Calculated properties

rhombohedral ZnHfO3(01-12) (No. 167) | r²SCAN | surface energy γ: 1.33 J/m2
Zn5(NH3)2(NO3)2(OH)8 (C2/m), (111) surface | r²SCAN+rVV10 | surface energy γ: 0.45 J/m2